DFT results

We ran RPBE ΔSCF on r2SCAN+rVV10 geometries on a surface Ru atom (bonded to 2 H and 9 Ru, and to Cl of the adsorbate; level with the adsorbate-free surface's top heavy atom) beside reacted ClF3 (split into ClF2 (on Ru) and F (on Ru)) on Ru(0001) fully covered with fcc-site H (adsorbate coverage of 0.99 per nm²) (remark: its lab check passed, but had no case like this; other products may be lower) and found that its Fermi-referenced Ru 3d5/2 XPS binding energy calibrated to a single measured peak is 279.83 eV and its Ru 3d5/2 BE shift from the substrate signal is -0.16 eV.